First-principles data

HSE06 predicts that interstitial C in beta-Ga2O3 (space group C2/m) (charge +3, spin 1/2, about Cs symmetry, nucleus: Ga with 6 O at 1.92 to 2.10 Å, 4.59 Å from the atom with the most spin) (remark: this charge is never the stable one; the isotropic part lacks core polarization) has a ⁶⁹Ga isotropic hyperfine coupling of 20.8 MHz and a ⁶⁹Ga anisotropic hyperfine parameter b (A∥ = a + 2b) of 1.01 MHz. LAK predicts that LuAgSn (space group P63mc) (r2SCAN structure) has a ⟨vF⟩ of 6.36 ×10⁵ m/s. RPBE ΔSCF on r²SCAN+rVV10 geometries predicts that an O atom (bonded to C and Si, and to Mo of the surface; one of 2 alike) of intact adsorbed Si(OEt)4 on bare Mo(110) (coverage 0.89 per nm²) (remark: not checked against measurements; partly dissociated, with a bond stretched by over 18%) has a core-level O 1s binding-energy shift (relative to O bonded to C and Si in gaseous Si(OEt)4, after adding the adsorbate-free surface's work function) of -1.05 eV. PBEsol on HSE06 geometries predicts that an oxygen–hafnium divacancy in ordered Hf₀.₅Zr₀.₅O₂ (space group Pc, monoclinic) (polar orthorhombic phase, Hf and Zr in alternate (001) planes, charge -1, spin 1/2, on the O site with 2 Hf and 1 Zr at a mean 2.11 Å, about C1 symmetry, nucleus: Hf with 8 O at 2.05 to 2.70 Å, 2.7 Å from the atom with the most spin) (remark: this charge is never the stable one; the isotropic part lacks core polarization) has an isotropic hyperfine coupling constant of ¹⁷⁷Hf of -6.42 MHz and a dipolar ¹⁷⁷Hf hyperfine coupling constant T (A∥ = a_iso + 2T) of -0.22 MHz. ωB97M-V//r²SCAN+rVV10 predicts that the reaction W(CO)6 → W(CO)5* + CO on amorphous SiO2 with 4.1 OH per nm² (1.45 nm² cell) (remark: not checked against measurements; one patch of a glass that a learned potential made; the slab has a lower form) has a reaction energy to the adsorbed products, relative to the separated reactants of 0.06 eV, a reaction energy from the separated reactants to the separated products of 0.17 eV and an energy of desorption of the volatile product of 0.11 eV. harmonic transition-state theory on rev-vdW-DF2 gives the elementary step Al(CH₃)₃* + RhCl(PF₃)₂* → Al(CH₃)₃Cl* + Rh(PF₃)₂* on Al/Rh-terminated RhAl(110) (remark: this method missed its lab check on barriers; a pose with a barely broken bond is lower; only an estimate, as no saddle converged) a log10 kb (s⁻¹ per site, unit coverages) at 300 °C of 7.4. B2GP-PLYP-D3(BJ)//ωB97X-D3(BJ) gives the electron-attachment-induced cleavage of vapor-phase ZrBr₄ into neutral ZrBr₃ and the atomic bromine anion (remark: not checked against measurements) a thermochemical onset at 0 K of 1.09 eV. rev-vdW-DF2 predicts that the reaction of adsorbed Ru(CH₂CHCHCH₂) with adsorbed O to give adsorbed Ru and adsorbed CH₂CHCHCH₂O on the (101̄5) surface of ruthenium (remark: an earlier saddle may be higher) has a Ru-C separation at the saddle point for the dissociating bond of 3.54 angstrom, a r(C···O) of the newly forming bond in the transition structure of 1.96 angstrom, a magnitude of the imaginary vibrational wavenumber at the saddle point, slab kept rigid of 329 cm^-1, a net adsorbate charge at the transition state from Bader analysis of -0.93 e and a zero-point vibrational energy correction to the forward reaction barrier of -0.01 eV. B2GP-PLYP-D3(BJ)//ωB97X-D3(BJ) gives dissociative electron capture by gaseous MoCl(CO)₅ to give Mo(CO)₅⁻ and atomic chlorine (remark: not checked against measurements) a thermochemical onset at 0 K of 0.52 eV. r²SCAN gives shandite-type In₂Ni₃S₂ (r2SCAN structure) a ρ₀λ product along a (constant mean free path approximation) of 16.3 ×10⁻¹⁶ Ω m², a (ρ₀λ)_c, constant mean free path of 36.3 ×10⁻¹⁶ Ω m² and a ρλ product (constant mean free path, from the direction-averaged conductivity) of 20.0 ×10⁻¹⁶ Ω m². LAK on r²SCAN geometries gives a Ga atom (bonded to 4 O; 3.51 Å from the defect) at interstitial H (charge -1; as H on metal; nearest metals Zn at 1.7 Å, In at 2.1 Å, Zn at 2.9 Å, In at 2.9 Å and Ga at 3.3 Å) in amorphous InGaZnO4 of low density (4.75 g/cm³) (remark: such values missed their lab check; a learned potential made the glass; usually not the lowest form at this charge) a nuclear quadrupole coupling constant C_Q of ⁷¹Ga of 18.4 MHz. r²SCAN with spin–orbit coupling + Boltzmann transport with a constant mean free path gives W2CoB2 (space group Immm) (r2SCAN structure, axes a < b < c) (remark: not checked against measurements) a [ρ(B) − ρ(0)]/ρ(0) (orbital, B ⊥ J, mean of three axes, Bλ = 100 T nm) of 1.0 %, a [ρ(B) − ρ(0)]/ρ(0) (orbital, B ⊥ J, mean of three axes, Bλ = 1000 T nm) of 33 %, a three-axis-averaged longitudinal orbital magnetoresistance at Bλ = 100 T·nm of 0.38 % and a three-axis-averaged longitudinal orbital magnetoresistance at Bλ = 1000 T·nm of 13 %. r²SCAN+rVV10//rev-vdW-DF2 gives the reaction TiCl4(g) + 14/3 Al(CH3)2Cl(g) + 7/2 H2(g) → TiAl(s) + 7/3 Al(CH3)Cl2(g) + 4/3 AlCl3(g) + 7 CH4(g) (remark: this method missed its lab check, putting depositions too far uphill) an electronic reaction energy ΔEr of -4.69 eV, a reaction free energy at 200 °C with each gas at 1 bar of -4.28 eV, a reaction free energy at 300 °C with each gas at 1 bar of -4.31 eV and a reaction free energy at 400 °C with each gas at 1 bar of -4.31 eV. RPBE//rev-vdW-DF2 gives CH₃(ads) on CH₂CHCH₂-precovered Rh(111) with a CH₂CHCH₂ areal density of 3.0 × 10^14 cm⁻² (1.01 nm² cell) (remark: the same calculation in rev-vdW-DF2 missed its lab check on clean surfaces) an adsorption energy, with more negative values meaning stronger binding of -1.18 eV and a weakening of adsorption relative to the clean surface (positive if weaker) of 0.24 eV. r²SCAN predicts that polar orthorhombic (Pca21) Hf0.5Zr0.5O2 with Mn on 9.38% of the cation sites and compensating vacancies on 4.69% of the O sites (stress-free, one quasi-random Zr15Hf14Mn3O61 cell) (remark: not checked against measurements) has a calculated VBM–CBM gap (counting any defect levels) of 1.76 eV. a collision-limit estimate on ωB97M-V//PBE0-D3(BJ) gives the gas-phase reaction Ru(allyl)2(cod) → Ru(allyl)2 + cod (cod: 1,5-cyclooctadiene) (remark: not checked against measurements; unsure, as CCSD(T) disagrees; a ground state's spin is unsure) a maximum possible log10 k∞ at 200 °C, k∞ in s⁻¹ of -3.6, a maximum possible log10 k∞ at 300 °C, k∞ in s⁻¹ of 0.8 and a maximum possible log10 k∞ at 400 °C, k∞ in s⁻¹ of 3.8. HSE06 on r²SCAN geometries gives 3C-SiC (space group F-43m) with 1.56% of the C atoms replaced by Te (7.6×10²⁰ cm⁻³) (periodic array of neutral dopants, at the undoped r2SCAN lattice, no spin-orbit coupling) (remark: not checked against measurements) a free-electron density normalized to the dopant density (n/N_dop) of 2 and a calculated Eg (undoped host) of 2.223 eV. PBEsol ΔSCF on r²SCAN+rVV10 geometries predicts that a surface Ti atom (bonded to 4 O, and to O of the adsorbate; 1.5 Å below the adsorbate-free surface's top heavy atom) beside the adsorbed product of the step OH* + CF3COOH → O2CCF3* + H2O on OH-terminated anatase TiO₂(001) (4.7 terminal OH nm⁻²) (coverage 0.78 per nm²) (remark: its lab check passed, but had no case like this; the real surface's full reconstruction is left out; the product may have lower forms; less sure for a transition metal in a compound) has a Ti 2p3/2 chemical shift referenced to the substrate's own Ti 2p3/2 line of -0.05 eV. r²SCAN with HSE06 band edges gives Ta on Al's site in ScAl7N8 (space group Cm) (an ordered alloy, on the 2a site with 4 N neighbours at a mean 1.91 Å, with the pure elements as reservoirs) (remark: not checked against measurements) a formation energy with the Fermi level at midgap of 1.74 eV and a thermodynamically stable charge state at EF = E_VBM + Eg/2 of 2 e. r²SCAN gives regular bond between two germanium atoms near the Ge(001)/GeO₂ interface (1.1 Å into the Ge from interface 1, total charge +1, reaction: Ge-H-Ge → Ge-Ge + H on a nearby anion) (remark: one path at one site in one model; more than one step, with one saddle converged; the products have a lower arrangement; only H's modes are counted; not checked against measurements) a forward-barrier shift from zero-point motion with hydrogen of -0.082 eV, a zero-point vibrational energy (ZPVE) correction to the forward barrier height, deuterium case of -0.058 eV, a change in reverse barrier height due to zero-point energy, H case of -0.198 eV, a ZPE correction to the reverse activation energy (D) of -0.140 eV, a zero-point vibrational energy (ZPVE) correction to the energy of reaction, with H of 0.116 eV and a ΔE_ZPE (reaction, D) of 0.082 eV. r²SCAN+rVV10 predicts that the reaction O-[C6H11]* + HfCl4 → O-HfCl3* + [C6H11]Cl at a full inhibitor layer of 3-hexyne (bound by hexyne + H* → C6H11*; 2.5 per nm²), less one molecule per cell, on amorphous HfO₂ surface bearing 6.7 OH groups per nm² (1.19 nm² cell) (remark: one patch of a glass that a learned potential made) has a transition-state Bader charge of the reacting O atom of -1.24 e, a transition-state Bader charge of the reacting C atom of -0.43 e, a transition-state Bader charge of the reacting Hf atom of 2.56 e and a transition-state Bader charge of the reacting Cl atom of -0.67 e. HSE06 on r²SCAN+rVV10 geometries predicts that polar orthorhombic (Pca21) Hf0.5Zr0.5O2 with Y on 12.5% of the cation sites and compensating vacancies on 3.12% of the O sites (stress-free, one quasi-random Hf14Zr14Y4O62 cell, uniform polarization reversal with oxygen crossing the cation planes, through Pbcm) (remark: not checked against measurements) has a barrier height for polarization switching of 191.6 meV per formula unit. r²SCAN gives a pair made of the nitrogen interstitial and the hydrogen interstitial in 4H-silicon carbide (4H polytype, charge 0, Cs symmetry, local vibrational mode: the 7th highest of 8, in a phonon gap) (remark: its lab check passed, but had no case like this) a harmonic vibrational frequency of 693 cm^-1 and a harmonic vibrational frequency with the defect's ¹⁴N replaced by ¹⁵N of 691 cm^-1. ωB97M-V/SMD//B3LYP-D4 gives the aqueous oxidation of the Si-Si bond of Si(SiH3)(SnH3)(OH)-SiH3 (a cluster model of SiGeSn) by H2O2 (3 further explicit waters, etchant at 1 mol/L, one-step oxidation) (remark: this method missed its lab check; probably too high, as this functional overestimates saddles with a long O-O bond) an electronic energy of the transition state relative to the separated reactants (2 Si-O bonds form, Si-Si breaks, O-O breaks and 4 H transfers) of 74.5 kJ/mol. transition-state theory on r²SCAN+rVV10 gives the reaction HfCl4 → HfCl3* + Cl* at a full inhibitor layer of 1-octanethiol (bound by OctSH → C8H17S* + ½ H2; 6.1 per nm²) on bare (111) face of copper (1.48 nm² cell, gas at 10 Pa) (remark: not checked against measurements; from a constrained structure, not a true saddle; the inhibitors move aside, over an unknown barrier; with estimated vibrations) an Arrhenius activation energy at 250 °C, relative to the adsorbed state of 3.27 eV, a base-10 logarithm of the Arrhenius A factor for reaction from the adsorbed precursor state in s⁻¹ at 250 °C of 12.7, a log10[k(250 °C)/s⁻¹] for the adsorbed precursor state reacting of -18.8 and a log10 of the reactive sticking probability at 250 °C of -33.6. TASK on r²SCAN geometries gives Si₃Ge (P-4m2) with a substitutional B concentration of 1.9×10²⁰/cm³ (1.56% of Ge lattice sites) (ordered alloy, periodic array of neutral dopants, at the undoped r2SCAN lattice, no spin-orbit coupling) (remark: the same calculation in HSE06 missed its lab check) an optical effective mass of the valence-band holes of 0.289 m₀ and a Drude plasma frequency of 0.949 eV. RPBE on r²SCAN geometries gives an Sn atom occupying an Ta site in amorphous TaC (mean over sites) (remark: not checked against measurements; a learned potential made the glass; some hops don't start from their lowest state; other atoms move most in some hops; some hops end in hardly any well; only 2 sites gave a value; sites were chosen for an easy hop of the host's atom) an Em (hop into adjacent Ta vacancy) of 0.90 eV and an activation energy of the vacancy hop relative to that of Ta itself (difference in barriers minus vacancy binding) of -1.38 eV. optB88-vdW//rev-vdW-DF2 gives Ta(HI)NI₂* → TaNI₂* + HI* on the N-terminated ε-TaN(101̄1) surface (remark: this method puts whole depositions too far uphill) a surface reaction energy ΔE, each adsorbate in its own cell of -0.63 eV. ωB97X-D3(BJ) predicts that gaseous Al(MeCp)Me⁺ (singlet, cation of: methyl(methylcyclopentadienyl)aluminium) has a ZPE correction of 4.077 eV. PBE0-D3(BJ)//ωB97X-D3(BJ) predicts that the entrance-channel complex of the gas-phase Ga(CH₃)₃ + CH₃ → Ga(CH₂)(CH₃)₂ + CH₄ abstraction (doublet) (remark: not checked against measurements) has an enthalpy change from the free reactants at 298 K of -19.3 kJ mol⁻¹. optB88-vdW//rev-vdW-DF2 predicts that adsorbed CH₂CCC on Ni/Si-terminated NiSi(111) (remark: the same calculation in rev-vdW-DF2 missed its lab check) has a formation energy relative to CH₄(g) and H₂(g) of 4.98 eV. ωB97M-V/SMD//B3LYP-D4 gives the first transition state in the aqueous oxidation of the Si-Si bond of SiH2F-SiH3 (a cluster model of silicon) by peracetic acid (3 further explicit waters, etchant at 1 mol/L, multistep oxidation; at this point: Si-O forms and 2 H transfers) a Wiberg bond order (WBO) of the silicon–silicon bond to the leaving group of 0.95, an IAO net charge q(Si) of the central atom of 0.92 e, a leaving Si atom charge (IAO) of 0.31 e and a forming-bond Si–O Wiberg index of 0.38.